Calculated properties

compound & space group & case & theory & result \\
\hline
C17H50Br & P1 & wavelength: 633, thickness: 10 & r2SCAN meta-GGA & least plasma energy over polarisations 0.00 eV; ratio of the second-greatest to the greatest of the three principal plasma energies 0.40; width of the clear window above the lowest plasmon 7.64 eV; reflectance at 633 nm 27 %; plasmonic quality −ε1/ε2 at 633 nm 0.00; lightness L* 45 \\
LiAlTe2 & I-42d & temperature: 300 & Boltzmann equation in r2SCAN+rVV10 & mean lattice thermal conductivity at 300 K by the Boltzmann equation in r2SCAN 6.24 W/(m K); lattice thermal conductivity in r2SCAN with dispersion forces at 300 K in the worst direction 5.60 W/(m K); ratio of the best direction's lattice thermal conductivity to the worst's at 300 K by the Boltzmann equation in r2SCAN 1.34; mean width of the phonons, as a share of their frequency, at 300 K by the Boltzmann equation in r2SCAN 1.02 %; share of the lattice thermal conductivity that is tunnelling between modes at 300 K by the Boltzmann equation in r2SCAN 1.53 % \\
CuPd3O4 & Pnnm & - & r2SCAN+U & density 7.69 g/cm³ \\
TcTeV & F-43m & - & r2SCAN meta-GGA & electronic permittivity by r2SCAN 30.05 \\
Ba3Hf2O7 & I4/mmm & - & r2SCAN meta-GGA & volume 15.8 Å³ per atom \\
Hf$_3$Ni$_3$ScTe$_8$Tl & Cm & - & HSE06 hybrid DFT & calculated band gap 0.64 eV \\
Sc2Au3Ga5 & Cmc21 & - & GGA-PBEsol & phonon-limited resistivity at 300 K along the best direction 18.73 μΩ cm; ratio of the highest to the lowest resistivity by direction 3.91; phonon-limited resistivity at 77 K by Ziman's formula 6.53 μΩ cm; rise of the phonon-limited resistivity with temperature at 300 K 0.352 % per K; Drude lifetime of the electrons at 300 K 11.9 fs; plasma energy in PBEsol 3.44 eV \\
AsO$_6$TaTe & P2$_1$ & - & a fit to the RPA's screening (on r2SCAN's bands) & inverse range of the screening 1.32 Å⁻¹ \\